DFT results

PBEsol, harmonic run on Na4BaSb2 (R-3m), element: Ba finished: lowest optical phonon frequency at Γ (PBEsol, negative if imaginary) = 58 cm^-1, highest Γ-point phonon frequency without LO-TO splitting (PBEsol) = 198 cm^-1, lowest cell-doubling zone-boundary phonon frequency from PBEsol (imaginary frequencies given as negative) = -8 cm^-1, most negative phonon frequency (PBEsol, 0 if no imaginary modes) = -15 cm^-1, maximum phonon frequency (PBEsol) = 207 cm^-1